C11H11BrN2O2S [P-1] | r²SCAN+rVV10 | gap slope with pressure: -119 meV/GPa | calculated gap slope with log volume: 1.35 eV | calculated least direct gap slope with log volume: 1.35 eV | hydrostatic bulk modulus: 11.4 GPa
HfSnS4 [C2/m] | r²SCAN+rVV10 | gap slope with pressure: -157 meV/GPa | calculated gap slope with log volume: 4.08 eV | calculated least direct gap slope with log volume: 3.07 eV | hydrostatic bulk modulus: 25.9 GPa
Cs2NaCeCl6 [Fm-3m] | r²SCAN+U | gap slope with pressure: -2.6 meV/GPa | calculated gap slope with log volume: 0.05 eV | calculated least direct gap slope with log volume: 0.05 eV | log moment slope with log volume: 0.01 | hydrostatic bulk modulus: 20.2 GPa
Y4MnSe7 [Cm] | r²SCAN+rVV10 | gap slope with pressure: -38.4 meV/GPa | calculated gap slope with log volume: 2.62 eV | calculated least direct gap slope with log volume: 3.24 eV | log moment slope with log volume: 0.11 | hydrostatic bulk modulus: 68.1 GPa
C12H10Cl2HgN4 [P-1] | r²SCAN+rVV10 | gap slope with pressure: -154 meV/GPa | calculated gap slope with log volume: 2.14 eV | calculated least direct gap slope with log volume: 1.82 eV | hydrostatic bulk modulus: 13.9 GPa
C7H8Br2 [P-1] | r²SCAN+rVV10 | gap slope with pressure: -82.3 meV/GPa | calculated gap slope with log volume: 0.80 eV | calculated least direct gap slope with log volume: 0.20 eV | hydrostatic bulk modulus: 9.8 GPa
GaCr3Se5 [C2/m] | r2SCAN | gap slope with pressure: 36.2 meV/GPa | calculated gap slope with log volume: -1.31 eV | calculated least direct gap slope with log volume: -0.55 eV | log moment slope with log volume: 0.32 | hydrostatic bulk modulus: 36.2 GPa
AgTaWO6 [P-31c] | r2SCAN | gap slope with pressure: -61.8 meV/GPa | calculated gap slope with log volume: 3.71 eV | calculated least direct gap slope with log volume: 3.59 eV | hydrostatic bulk modulus: 60.0 GPa
ScZrV2O6 [P1] | r²SCAN+U | gap slope with pressure: -7.9 meV/GPa | calculated gap slope with log volume: 1.47 eV | calculated least direct gap slope with log volume: 1.41 eV | log moment slope with log volume: 0.24 | hydrostatic bulk modulus: 185 GPa
Rb3K2InBr6 [C2/m] | r²SCAN+rVV10 | gap slope with pressure: -83.5 meV/GPa | calculated gap slope with log volume: 1.44 eV | calculated least direct gap slope with log volume: 1.38 eV | hydrostatic bulk modulus: 17.2 GPa
sulvanite-type Cu3TaS4 [P-43m] | r2SCAN | gap slope with pressure: -5.7 meV/GPa | calculated gap slope with log volume: 0.24 eV | calculated least direct gap slope with log volume: 0.35 eV | hydrostatic bulk modulus: 42.4 GPa
anti-bixbyite magnesium nitride | r2SCAN | gap slope with pressure: 42.3 meV/GPa | calculated gap slope with log volume: -5.04 eV | calculated least direct gap slope with log volume: -5.08 eV | hydrostatic bulk modulus: 119 GPa
Eu4B4O11F2 [C2/c] | r2SCAN | gap slope with pressure: 9.9 meV/GPa | calculated gap slope with log volume: -1.38 eV | calculated least direct gap slope with log volume: -1.37 eV | log moment slope with log volume: 0.18 | hydrostatic bulk modulus: 139 GPa
Lu3Au3Sb4 [I-43d] | r2SCAN | gap slope with pressure: -4.6 meV/GPa | calculated gap slope with log volume: 0.41 eV | calculated least direct gap slope with log volume: -1.03 eV | hydrostatic bulk modulus: 90.2 GPa
Ba6Si2O [P21/c] | r2SCAN | gap slope with pressure: -48.6 meV/GPa | calculated gap slope with log volume: 1.09 eV | calculated least direct gap slope with log volume: 1.09 eV | hydrostatic bulk modulus: 22.3 GPa
Ba3Al2Se6 [C2/c] | r²SCAN+rVV10 | gap slope with pressure: -79.8 meV/GPa | calculated gap slope with log volume: 2.66 eV | calculated least direct gap slope with log volume: 2.54 eV | hydrostatic bulk modulus: 33.4 GPa
MgFeAlO4 [P4122] | r²SCAN+U | gap slope with pressure: 6.8 meV/GPa | calculated gap slope with log volume: -1.35 eV | calculated least direct gap slope with log volume: -1.37 eV | log moment slope with log volume: 0.03 | hydrostatic bulk modulus: 198 GPa
Mg2ZrSnO6 [R3] | r2SCAN | gap slope with pressure: 37.0 meV/GPa | calculated gap slope with log volume: -6.27 eV | calculated least direct gap slope with log volume: -5.92 eV | hydrostatic bulk modulus: 169 GPa
AgCu2PS4 [Pmn21] | r2SCAN | gap slope with pressure: 52.9 meV/GPa | calculated gap slope with log volume: -4.09 eV | calculated least direct gap slope with log volume: -4.50 eV | hydrostatic bulk modulus: 77.2 GPa
PbAl2I2Br6 [C2/m] | r²SCAN+rVV10 | gap slope with pressure: -111 meV/GPa | calculated gap slope with log volume: 1.03 eV | calculated least direct gap slope with log volume: 0.37 eV | hydrostatic bulk modulus: 9.3 GPa
lithium niobate [Pnma] | r2SCAN | gap slope with pressure: 19.1 meV/GPa | calculated gap slope with log volume: -2.21 eV | calculated least direct gap slope with log volume: -0.26 eV | hydrostatic bulk modulus: 116 GPa [lab value: LiNbO3 (R3c): bulk modulus 112 GPa]
BiMnS2Br [C2/m] | r2SCAN | gap slope with pressure: -3.8 meV/GPa | calculated gap slope with log volume: 0.15 eV | calculated least direct gap slope with log volume: -0.57 eV | log moment slope with log volume: 0.12 | hydrostatic bulk modulus: 40.5 GPa
C2H4Ba2F2O6S2 [P21/c] | r²SCAN+rVV10 | gap slope with pressure: 105 meV/GPa | calculated gap slope with log volume: -4.51 eV | calculated least direct gap slope with log volume: -4.36 eV | hydrostatic bulk modulus: 43.0 GPa
In4As3P [P-43m] | r²SCAN+rVV10 | gap slope with pressure: 88.2 meV/GPa | calculated gap slope with log volume: -5.53 eV | calculated least direct gap slope with log volume: -5.53 eV | hydrostatic bulk modulus: 62.7 GPa
MgTe6O13 [R-3] | r2SCAN | gap slope with pressure: 22.5 meV/GPa | calculated gap slope with log volume: -1.06 eV | hydrostatic bulk modulus: 47.1 GPa
Sr2YFe2AlO7 [Ima2] | r²SCAN+U | gap slope with pressure: -8.0 meV/GPa | calculated gap slope with log volume: 0.82 eV | calculated least direct gap slope with log volume: 0.02 eV | log moment slope with log volume: 0.10 | hydrostatic bulk modulus: 103 GPa
delta-vanadyl phosphate | r2SCAN | gap slope with pressure: 63.2 meV/GPa | calculated gap slope with log volume: -1.83 eV | calculated least direct gap slope with log volume: -1.83 eV | hydrostatic bulk modulus: 28.9 GPa
BaCuSbTe3 [P21/m] | r²SCAN+rVV10 | gap slope with pressure: 54.6 meV/GPa | calculated gap slope with log volume: -1.97 eV | calculated least direct gap slope with log volume: -2.20 eV | hydrostatic bulk modulus: 36.1 GPa
spurrite Ca5Si2O8(CO3) | r2SCAN | gap slope with pressure: 64.4 meV/GPa | calculated gap slope with log volume: -5.37 eV | calculated least direct gap slope with log volume: -5.79 eV | hydrostatic bulk modulus: 83.5 GPa
platinum(II) sulfate [P42/m] | r2SCAN | gap slope with pressure: 34.4 meV/GPa | calculated gap slope with log volume: -0.98 eV | calculated least direct gap slope with log volume: -1.16 eV | hydrostatic bulk modulus: 28.6 GPa
Ba3CaSb2O9 [P-3m1] | r2SCAN | gap slope with pressure: 64.3 meV/GPa | calculated gap slope with log volume: -8.17 eV | calculated least direct gap slope with log volume: -7.53 eV | hydrostatic bulk modulus: 127 GPa
RbNbTeO6 [Imma] | r2SCAN | gap slope with pressure: 48.8 meV/GPa | calculated gap slope with log volume: -6.05 eV | calculated least direct gap slope with log volume: -6.15 eV | hydrostatic bulk modulus: 124 GPa